We ran DFT (PBEsol) on Cu3Au-type PdCu3 (at 3 GPa) (remark: without LO-TO splitting) and found that its maximum zone-center phonon frequency (no LO-TO splitting) is 259 1/cm.
When TlYTe2 (R3m) is calculated with HSE06 hybrid DFT (remark: without LO-TO splitting), the maximum zone-center phonon frequency (no LO-TO splitting) is 177 1/cm.
We ran PET-OMat-S (machine-learned potential) on Sn6STe5 (P-3m1) (-4.5% biaxial strain in the (10-10) plane) (remark: without LO-TO splitting) and found that its maximum zone-center phonon frequency (no LO-TO splitting) is 185 1/cm.
When cubic V4Co4SiGe3 (P-43m, no. 215) (at 4 GPa) is calculated with HSE06 hybrid DFT (remark: without LO-TO splitting), the maximum zone-center phonon frequency (no LO-TO splitting) is 407 1/cm.